First-principles data

With r²SCAN+rVV10, we obtain for orthorhombic potassium mercury chloride (K₂HgCl₄) in Cmmm a modulus of rigidity of 8 GPa and an E-modulus of 20 GPa.
Calculations on trigonal rubidium erbium chloride (Rb₃Er₂Cl₉) in P-3m1 with r²SCAN+rVV10 yield a modulus of rigidity of 11 GPa and an E-modulus of 27 GPa.
With r²SCAN+U+rVV10, we obtain for trigonal NiS₂O₆F₂ in P-3 a modulus of rigidity of 22 GPa and an E-modulus of 51 GPa.
With r2SCAN, we obtain for orthorhombic samarium nickel hydride (SmNiH₄) in Cmcm a modulus of rigidity of 56 GPa and an E-modulus of 144 GPa.